Simulation summary

At the DFT-r2SCAN level, a (1 0 0) slab of TiPd2Au4 (C2/m, #12) (13.5 Å thick layer) shows a work function Φ of 4.8 eV.
According to SevenNet-0 (machine-learned potential), Rh5Zn (P4/mmm, #123) has a cell volume per atom of 14 Å^3/atom.
According to DFT (LDA), a freestanding sheet of HfSnS4 (C2/c, #15) (2-layer-thick film) has a valence band maximum below the vacuum level of 6.8 eV.
At the r²SCAN+SOC level, a neutral Ag vacancy (4-fold site) in CsAgCl3 (I4/mmm, #139) (40-atom simulation cell, with respect to the elemental phases) (remark: doubtful: it includes the strain energy of another functional's geometry) shows a formation energy E_f of 1.8 eV.
According to rVV10, Sb4Te3SeBr4 (P3m1, #156) has a formation energy of -0.5 eV atom⁻¹.
According to DFT-r2SCAN, Ti6PtSn2 (P-62m, #189) has a lattice parameter a of 7.552 Å and a unit-cell edge length c of 3.303 Å.
At the optPBE-vdW level, YAu5 (F-43m, #216) shows a density of states within about 0.4 eV of the Fermi energy of 0.496 states/eV per atom.
According to DFT-PBEsol, the (311) surface of L12 TiCo3 (Pm-3m) (6.4 Å film) has a work function Φ of 4.3 eV.
At the HISS level, a (0 1 0) slab of Rb2CaZn2Se4 (C2/m, #12) (6.2 Å thick layer) shows a computed band gap of 1.6 eV.
At the DFT-HSE06 level, Ir at the Co position in LaCoAl (Pbcm, #57) (1/8 substitution) (remark: doubtful: it relaxed to a cell whose proportions differ from the given one's by over 8%) shows a substitutional energy of -2.2 eV.
According to vdW-DF-C09, As at the N position in LaCN2F (Cmcm, #63) (1/20 substitution) has a computed maximum bandgap in the neighbourhood of the Fermi energy of 2.145 eV and a computed occupied-unoccupied gap of 2.145 eV.
At the r²SCAN+rVV10 level, As at the Se position (site 2 of 3) in ZrPt2S3Se3 (P3m1, #156) (1/12 substitution) shows a computed occupied-unoccupied gap of 0.000 eV.